1. reaction Ti(CH3CH(CH3)OH)(CH3CH(CH3)O)(NH)* → Ti(CH3CH(CH3)O)(NH)* + CH3CH(CH3)OH* on N/Ti-terminated TiN(100): harmonic transition-state theory on optB88-vdW//rev-vdW-DF2 (remark: the same calculation in rev-vdW-DF2 missed its lab check on barriers) log10 of the forward rate constant in s⁻¹ at 200 °C 9.6, log10 of the forward rate constant in s⁻¹ at 300 °C 10.1, log10 of the forward rate constant in s⁻¹ at 400 °C 10.4
2. Mo(N(CH3)2)4 adsorbed on Mo/Si-terminated tetragonal MoSi2(110): rev-vdW-DF2 (remark: this method missed its lab check) Ead (negative = bound) -4.15 eV, formation energy referenced to solid Mo and gas-phase CH₄, NH₃ and H₂ 5.05 eV
3. loss of F⁻ from CHF₂CF₂CH₂F on gas-phase electron attachment to leave neutral CHF₂CFCH₂F, parent molecule: 1,1,2,2,3-pentafluoropropane: PBE0-D3(BJ)//ωB97X-D3(BJ) (remark: not checked against measurements) thermochemical onset at 0 K 1.62 eV
4. Me-amd adsorbed on Al-terminated RuAl(100), Me-amd: N,N'-dimethylacetamidinate: optB88-vdW//rev-vdW-DF2 (remark: the same calculation in rev-vdW-DF2 missed its lab check) energy of formation from CH₄(g), NH₃(g) and H₂(g) 1.89 eV
5. gaseous Ti(iPr)(OMe)3⁺, doublet, cation of: isopropyltrimethoxotitanium: ωB97X-D3(BJ) distance from the titanium centre to a ligand carbon atom 2.330 Å, distance from the titanium centre to a ligand oxygen atom 1.743 Å, min ∠C-Ti-O 104 °, largest ∠C–Ti–O 105 °, O-Ti-O bond angle (min.) 113 °, largest angle subtended at Ti by two O atoms 114 °
6. dissociative ionization of gaseous FeO(OH)₂ by electron impact to give FeO(OH) + OH⁺ + 2 e⁻: ωB97M-V//ωB97X-D3(BJ) (remark: not checked against measurements; the double hybrid and the other functionals disagree; a ground state's spin is unsure) thermochemical onset at 0 K 15.77 eV
7. the gas-phase dissociative electron attachment e⁻ + InH2F → InHF + H⁻: r2SCAN-D4//ωB97X-D3(BJ) (remark: not checked against measurements) thermochemical onset at 0 K 2.11 eV
8. the gas-phase ion-pair formation e⁻ + MoCl(CO)5 → Mo(CO)5⁺ + Cl⁻ + e⁻: B2GP-PLYP-D3(BJ)//ωB97X-D3(BJ) (remark: not checked against measurements) thermochemical onset at 0 K 7.37 eV
9. (3OH + H₂O)/GaN(0001) with one adsorbate on each top-layer Ga, C atom (in C3H9Si; bonded to 3 H and Si; one of 3 alike) of the adsorbed product of the step O-H* + SiMe3(NMe2) → O-SiMe3* + HNMe2, at a coverage of 0.95/nm²: HSE06 ΔSCF on r2SCAN+rVV10 geometries (remark: not checked against measurements; the slab has an unscreened polarization field; the surface is metastable, as it has a lower form; the product may have lower forms) C 1s CLS (reference: C bonded to 3 H and 1 Si in gaseous TMSDMA) -0.91 eV
10. the aqueous cleavage of the Si-C bond of Si(CH2SiH3)2(OH)-CH2SiH3 (a cluster model of SiC or SiCO) by HF, 3 further explicit waters, etchant at 1 mol/L, dissociative path: ωB97M-V/SMD//B3LYP-D4 (remark: this method missed its lab check; the change with temperature is unreliable) Δ‡G at 80 °C (greatest increase from the reactants or any preceding local minimum) 159.4 kJ mol⁻¹, log10(k_Eyring/s⁻¹) per bond at 80 °C with 1 mol/L etchant -10.7
11. gas-phase electron-impact dissociative ionization e + Rh(SiH₃)(CO)₄ → Rh(SiH₃)(CO)₃⁺ + CO + 2e: PBE0-D3(BJ)//ωB97X-D3(BJ) (remark: not checked against measurements) thermochemical onset at 0 K 9.07 eV
12. amorphous ternary oxide containing indium and gallium in a mole ratio of 2 to 1, O atom (neighbours Ga at 1.91 Å (which has 4 O), Ga at 1.98 Å (5 O), In at 2.27 Å (6 O), In at 2.40 Å (3 O); 2.51 Å from the defect) at an O vacancy holding one H (charge -1; as H on metal; the missing O was bonded to 2 In and 1 Ga; nearest metals In at 1.4 Å, In at 1.9 Å, Ga at 2.2 Å, In at 3.4 Å and In at 3.4 Å): r2SCAN ΔSCF (remark: not checked against measurements; a learned potential made the glass; metals trap two of the electrons, and in HSE06 such forms are almost never as stable as charge +1; without the cell's charged background, about 0.2 eV higher per unit of positive charge) core-electron binding energy shift ΔCEBE of O 1s from the O mean in the defect-free film 0.30 eV
13. Si0.5Ge0.5(100), with OH on each dimer's Si and H on its Ge, on alternate sides of the row, reaction Ge-H* + SiMe3(NMe2) → Ge-SiMe3* + HNMe2 (SiMe3(NMe2) = (dimethylamino)trimethylsilane), 1.22 nm² supercell, gas pressure 10 Pa: transition-state theory on rev-vdW-DF2//r2SCAN+rVV10 (remark: this method missed its lab check on sticking probabilities; one random arrangement of the alloy; with estimated vibrations) log10 of the net rate per site in s⁻¹ at 150 °C, ignoring competing reactions -7.8, log10 of the net rate per site in s⁻¹ at 250 °C, ignoring competing reactions -6.7, log10 of the net rate per site in s⁻¹ at 350 °C, ignoring competing reactions -6.0, log10 of the net rate per site in s⁻¹ at 450 °C, ignoring competing reactions -5.5
14. C2H6 adsorbed on Ir(111), with a quarter layer of O in fcc hollows (2×2), coverage 0.98 per nm², intact: rev-vdW-DF2 (remark: not checked against measurements) energy of adsorption, negative when adsorption is favorable -0.36 eV
15. gallium(III) antimonide, boron at an interstitial site: r2SCAN+rVV10 Bader charge of the B atom in charge state -1 -0.64 e
16. rutile titania (P4₂/mnm), vacancy–hydrogen complex (Va(Ti)–Hᵢ), charge state -3: r²SCAN net atomic charge from Bader analysis for one O atom 1.5 Å from the center of the defect -1.27 e, average Bader charge of 3 O atoms 2.1 Å from the defect center -1.03 e, net atomic charge from Bader analysis for one O atom 2.3 Å from the center of the defect -1.03 e, net atomic charge from Bader analysis for one Ti atom 2.6 Å from the center of the defect 2.32 e, net atomic charge from Bader analysis for one O atom 2.7 Å from the center of the defect -1.03 e, average Bader charge of 2 O atoms 3.1 Å from the defect center -1.18 e